DFT results

r²SCAN on r²SCAN+rVV10 geometries gives a C atom (in a molecule with no bond to the surface; bonded to O and 2 C; one of 2 alike) of intact adsorbed hexafluoroacetylacetone (enol) on amorphous SiO2 with a surface Si-CH3 density of 4.1 nm⁻² (θ = 0.69 nm⁻²) (remark: one small patch, and a learned potential made the glass; at best metastable, as a reacted form is lower) a Q_Bader of C (ground state) of 0.98 e, a Bader charge of C with the core hole (hole charge included) of -0.17 e, a number of electrons gained by the adsorbate on core-hole formation from Bader analysis, which overestimates the charge transfer of 0.08 and a spread of initial-state C 1s binding-energy shifts over like sites (maximum minus minimum) of 0.14 eV.
ωB97M-V/SMD//B3LYP-D4 gives the aqueous cleavage of the Sn-O bond of Sn(OH)3-OZn(OH)(H2O)2 (a cluster model of an oxide of In, Ga, Zn or Sn, such as IGZO or ITO) by HF with H3O⁺ (3 additional explicit water molecules, 1 M preassociated etchant, incoming ligand binds to the metal first) (remark: this method missed its lab check; the metal has fewer neighbors than in many solids, so may react far more easily than its film; the metal may hold too few waters; ωB97M-V's barriers on metals are below measured ones; forms with a further bridge, which can be much lower, were left out) a maximum Gibbs energy rise from the reactants or any minimum to a later transition state at 25 °C of 40.1 kJ/mol and a log₁₀(k_TST/s⁻¹) per bond (25 °C, [preassociated etchant] = 1 M) of 5.8.